Computed values

Crystal & Symmetry & System & Functional & Remark & Result \\
\hline
alpha-quartz GeO2 & P3121 & interstitial Ag & G0W0 from r2SCAN + r2SCAN relaxation energies & a lower state may be missing; less sure for a partly filled d or f shell; an unsure finite-size correction; the host's gap may be too narrow; not converged with the cell's size; not checked against measurements & transition level above valence band (+2/+1) 1.31 eV \\
WO$_{3}$ & P2$_{1}$/c & manganese dopant on a tungsten site (MnW) & DD-RSH-CAM & less sure for a partly filled d or f shell; a less sure level; this method missed its lab check & transition level above valence band (+1/-4) 2.26 eV; transition level below conduction band (+1/-4) 1.60 eV \\
rutile TiO$_{2}$ & P4$_{2}$/mnm & manganese dopant on a titanium site (MnTi), total spin moment of 4 μB in the +1 charge state and 3 μB in the 0 charge state & HISS & the same atoms are lower as another defect; depends on the cell's size; the host itself traps this carrier about as well; this method missed its lab check & transition level above valence band (+1/0) 0.79 eV; transition level below conduction band (+1/0) 3.36 eV \\
Pb$_{2}$ZrTiO$_{6}$ & R3m & chromium at an interstitial site ($\mathrm{Cr_{i}}$) & r2SCAN with HSE06 band edges & a lower state may be missing; less sure for a partly filled d or f shell; may be too deep; the host's gap is unsure; only probably shallow & transition level above valence band (+1/0) 3.88 eV; transition level below conduction band (+1/0) 0.00 eV \\
rhombohedral LaAlO3 & R-3c & interstitial Ta & DD-RSH-CAM & a lower state may be missing; the guest may have taken a host atom's site; spin-orbit coupling matters here, and is left out; less sure for a partly filled d or f shell; r2SCAN misplaces the host's 4f levels; an unsure finite-size correction; the host's gap may be too wide; this method missed its lab check & transition level above valence band (+5/+4) 4.01 eV; transition level below conduction band (+5/+4) 2.41 eV \\
4H-SiC & P6$_{3}$mc & boron–magnesium complex (BSi–MgSi), both on k sites of Si, spin moment 2 μB in charge state +1 and 3 μB in charge state 0 & r2SCAN & the spin is unsure; one charge would lose its carrier to a band; this method missed its lab check & transition level above valence band (+1/0) -0.04 eV; transition level below conduction band (+1/0) 2.65 eV \\
BiSbTe$_{3}$ & P2/m & niobium dopant on an antimony site (NbSb), ordered alloy & r2SCAN+rVV10 with HSE06 band edges & an unsure finite-size correction; spin-orbit coupling matters here, and is left out; less sure for a partly filled d or f shell; a charge may not be stable; this method missed its lab check & transition level above valence band (+2/+1) 0.20 eV; transition level below conduction band (+2/+1) 0.41 eV; transition level above valence band (+1/0) 0.32 eV; transition level below conduction band (+1/0) 0.29 eV; transition level above valence band (0/-1) 0.52 eV; transition level below conduction band (0/-1) 0.08 eV \\
Ni atom dissolved interstitially in amorphous La$_{2}$Si$_{2}$O$_{7}$ & - & averaged over cells with only the lowest-energy site of each counted & PBEsol on r2SCAN geometries & not checked against measurements; a learned potential made the glass; an electronic state is unsure & transition level above valence band (+3/+2) 0.46 eV; transition level above valence band (+2/+1) 1.70 eV \\
tetragonal rutile SnO$_{2}$ & - & mercury dopant on a tin site (HgSn), total spin moment of 1 μB in the -1 charge state and 0 μB in the -2 charge state & HISS & this method missed its lab check & transition level above valence band (-1/-2) 2.60 eV; transition level below conduction band (-1/-2) 1.45 eV \\
fluorite CaF$_{2}$ & - & calcium-site vacancy (VCa), total spin moment of 1 μB in the -1 charge state and 0 μB in the -2 charge state & HSE06 & - & transition level above valence band (-1/-2) 1.86 eV; transition level below conduction band (-1/-2) 7.59 eV \\
hexagonal La2O3 & P-3m1 & Hf on La's site next to N on O's site, in its lowest form at each charge & DD-r2SCAN & its two charges lie on unlike sites or axes; not checked against measurements & transition level above valence band (+3/0) 2.51 eV; pressure coefficient of the transition level's height above the valence band (+3/0) -12 meV/GPa; pressure coefficient of the transition level's depth below the conduction band (+3/0) 15 meV/GPa \\
Si$_{2}$CN$_{4}$ & Aea2 & selenium dopant on a nitrogen site (SeN), lattice site of multiplicity 8 and Wyckoff letter b, bonded to 1 C, bond lengths averaging 1.21 Å & r2SCAN with HSE06 band edges & the host's gap may be too narrow; this method missed its lab check & transition level above valence band (+1/0) 2.51 eV; transition level below conduction band (+1/0) 3.27 eV; transition level above valence band (0/-1) 3.63 eV; transition level below conduction band (0/-1) 2.15 eV \\